Simulation summary

SrSI (space group C2/m, no. 12) by r2SCAN+rVV10 => energy cost of exfoliation per unit area (ΔE<sub>exf</sub>) 10.3 meV/Å², E<sub>exf</sub> per atom 35 meV atom⁻¹, ionization potential of the 2D sheet 6.62 eV, depth of the monolayer conduction band minimum below the vacuum level 3.63 eV
YInTeS (space group R3m) by r2SCAN+rVV10 => energy cost of exfoliation per unit area (ΔE<sub>exf</sub>) 25.5 meV/Å², E<sub>exf</sub> per atom 97 meV atom⁻¹, E<sub>exf</sub> (unrelaxed layer) 30.8 meV/Å², interlayer binding energy for an energetically more favourable stacking 25.8 meV/Å²
AlIrBr<sub>6</sub> (space group C2, no. 5) by r2SCAN+rVV10 => energy cost of exfoliation per unit area (ΔE<sub>exf</sub>) 13.7 meV/Å², E<sub>exf</sub> per atom 59 meV atom⁻¹, ionization potential of the 2D sheet 6.40 eV
CrAmO<sub>6</sub> (space group C2, no. 5) by r2SCAN+rVV10 => energy cost of exfoliation per unit area (ΔE<sub>exf</sub>) 17.8 meV/Å², E<sub>exf</sub> per atom 57 meV atom⁻¹, interlayer binding energy for an energetically more favourable stacking 19.1 meV/Å², ionization potential of the 2D sheet 8.18 eV
PrTe₂Se (space group Cmcm) by r2SCAN+rVV10 (remark: 4f levels left out) => energy cost of exfoliation per unit area (ΔE<sub>exf</sub>) 23.8 meV/Å², E<sub>exf</sub> per atom 55 meV atom⁻¹, monolayer density of states at the Fermi level 0.16 per eV per atom, Φ<sub>monolayer</sub> 4.89 eV, layer thickness d (between outermost atomic centres) 9.03 Å
Y<sub>4</sub>P<sub>3</sub> (space group R-3m, no. 166) by r2SCAN+rVV10 => energy cost of exfoliation per unit area (ΔE<sub>exf</sub>) 111.7 meV/Å², E<sub>exf</sub> per atom 220 meV atom⁻¹, monolayer density of states at the Fermi level 0.25 per eV per atom, Φ<sub>monolayer</sub> 3.41 eV, M<sub>tot</sub> (monolayer) 2.07 μB per formula unit
TiBr2 (space group P-3m1) by r2SCAN+U+rVV10 => energy cost of exfoliation per unit area (ΔE<sub>exf</sub>) 12.8 meV/Å², E<sub>exf</sub> per atom 56 meV atom⁻¹, ionization potential of the 2D sheet 5.31 eV, depth of the monolayer conduction band minimum below the vacuum level 3.15 eV
WTe<sub>2</sub> (space group C2/m, no. 12) by r2SCAN+rVV10 => energy cost of exfoliation per unit area (ΔE<sub>exf</sub>) 20.8 meV/Å², E<sub>exf</sub> per atom 76 meV atom⁻¹, monolayer density of states at the Fermi level 0.13 per eV per atom, monolayer band overlap 0.06 eV, Φ<sub>monolayer</sub> 4.64 eV
CrTa<sub>2</sub>Te<sub>6</sub> (space group C2/m, no. 12) by r2SCAN+rVV10 => energy cost of exfoliation per unit area (ΔE<sub>exf</sub>) 23.1 meV/Å², E<sub>exf</sub> per atom 94 meV atom⁻¹, monolayer density of states at the Fermi level 0.33 per eV per atom, Φ<sub>monolayer</sub> 4.85 eV, layer thickness d (between outermost atomic centres) 3.92 Å
Y<sub>3</sub>SBr<sub>7</sub> (space group P3m1, no. 156) by r2SCAN+rVV10 => energy cost of exfoliation per unit area (ΔE<sub>exf</sub>) 11.2 meV/Å², E<sub>exf</sub> per atom 58 meV atom⁻¹, vacuum level shift ΔE<sub>vac</sub> across the layer 0.21 eV, layer thickness d (between outermost atomic centres) 3.15 Å
CaBiSe<sub>2</sub>F (space group P4/nmm, no. 129) by r2SCAN+rVV10 => energy cost of exfoliation per unit area (ΔE<sub>exf</sub>) 32.9 meV/Å², E<sub>exf</sub> per atom 54 meV atom⁻¹, ionization potential of the 2D sheet 5.18 eV, depth of the monolayer conduction band minimum below the vacuum level 4.17 eV
SrIr (space group R-3m) by r2SCAN+rVV10 => energy cost of exfoliation per unit area (ΔE<sub>exf</sub>) 38.4 meV/Å², E<sub>exf</sub> per atom 154 meV atom⁻¹, monolayer density of states at the Fermi level 0.71 per eV per atom, Φ<sub>monolayer</sub> 2.76 eV, M<sub>tot</sub> (monolayer) 0.82 μB per formula unit
CdI (space group P-3m1, no. 164) by r2SCAN+rVV10 => energy cost of exfoliation per unit area (ΔE<sub>exf</sub>) 12.2 meV/Å², E<sub>exf</sub> per atom 48 meV atom⁻¹, interlayer binding energy for an energetically more favourable stacking 12.5 meV/Å²
ordered Mg<sub>0.75</sub>Cd<sub>0.25</sub>Br<sub>2</sub> (space group R-3m, no. 166) by r2SCAN+rVV10 => energy cost of exfoliation per unit area (ΔE<sub>exf</sub>) 11.7 meV/Å², E<sub>exf</sub> per atom 50 meV atom⁻¹, ionization potential of the 2D sheet 7.57 eV, depth of the monolayer conduction band minimum below the vacuum level 3.35 eV
Cr2TaS6 (space group C2/m) by r2SCAN+rVV10 => energy cost of exfoliation per unit area (ΔE<sub>exf</sub>) 20.3 meV/Å², E<sub>exf</sub> per atom 65 meV atom⁻¹, interlayer binding energy for an energetically more favourable stacking 22.3 meV/Å², monolayer density of states at the Fermi level 0.31 per eV per atom, Φ<sub>monolayer</sub> 6.27 eV
Tl<sub>2</sub>Te<sub>2</sub>O<sub>5</sub> (space group P2<sub>1</sub>/c, no. 14) by r2SCAN+rVV10 => energy cost of exfoliation per unit area (ΔE<sub>exf</sub>) 21.7 meV/Å², E<sub>exf</sub> per atom 61 meV atom⁻¹, ionization potential of the 2D sheet 5.55 eV, depth of the monolayer conduction band minimum below the vacuum level 1.93 eV
Li<sub>2</sub>MoBr<sub>6</sub> (space group R-3, no. 148) by r2SCAN+U+rVV10 => energy cost of exfoliation per unit area (ΔE<sub>exf</sub>) 13.3 meV/Å², E<sub>exf</sub> per atom 56 meV atom⁻¹, ionization potential of the 2D sheet 7.27 eV, depth of the monolayer conduction band minimum below the vacuum level 6.40 eV
MoTeSe (space group P6<sub>3</sub>mc, no. 186) by r2SCAN+rVV10 => energy cost of exfoliation per unit area (ΔE<sub>exf</sub>) 25.0 meV/Å², E<sub>exf</sub> per atom 84 meV atom⁻¹, vacuum level shift ΔE<sub>vac</sub> across the layer 0.79 eV, layer thickness d (between outermost atomic centres) 3.45 Å, single-layer strain on separation from the parent crystal 0.0 %
RuSe (space group P4/nmm, no. 129) by r2SCAN+rVV10 => energy cost of exfoliation per unit area (ΔE<sub>exf</sub>) 25.3 meV/Å², E<sub>exf</sub> per atom 99 meV atom⁻¹, monolayer density of states at the Fermi level 0.37 per eV per atom, Φ<sub>monolayer</sub> 4.40 eV, layer thickness d (between outermost atomic centres) 2.76 Å
CoCrCl<sub>6</sub> (space group C2, no. 5) by r2SCAN+U+rVV10 => energy cost of exfoliation per unit area (ΔE<sub>exf</sub>) 13.6 meV/Å², E<sub>exf</sub> per atom 51 meV atom⁻¹, ionization potential of the 2D sheet 7.74 eV, depth of the monolayer conduction band minimum below the vacuum level 5.51 eV
RhPoAt (space group C2/m) by r2SCAN+rVV10 => energy cost of exfoliation per unit area (ΔE<sub>exf</sub>) 20.3 meV/Å², E<sub>exf</sub> per atom 97 meV atom⁻¹, ionization potential of the 2D sheet 4.82 eV
MgWO<sub>3</sub>(TeO<sub>3</sub>) (space group R3, no. 146) by r2SCAN+rVV10 => energy cost of exfoliation per unit area (ΔE<sub>exf</sub>) 49.1 meV/Å², E<sub>exf</sub> per atom 126 meV atom⁻¹, E<sub>exf</sub> (unrelaxed layer) 74.6 meV/Å², interlayer binding energy for an energetically more favourable stacking 63.1 meV/Å²
Tl<sub>2</sub>PbBe<sub>2</sub>F<sub>8</sub> (space group R-3m, no. 166) by r2SCAN+rVV10 => energy cost of exfoliation per unit area (ΔE<sub>exf</sub>) 23.3 meV/Å², E<sub>exf</sub> per atom 46 meV atom⁻¹, ionization potential of the 2D sheet 6.92 eV
SrSnBi (space group Cmcm) by r2SCAN+rVV10 => energy cost of exfoliation per unit area (ΔE<sub>exf</sub>) 37.1 meV/Å², E<sub>exf</sub> per atom 133 meV atom⁻¹, monolayer density of states at the Fermi level 0.37 per eV per atom, Φ<sub>monolayer</sub> 3.79 eV, layer thickness d (between outermost atomic centres) 6.76 Å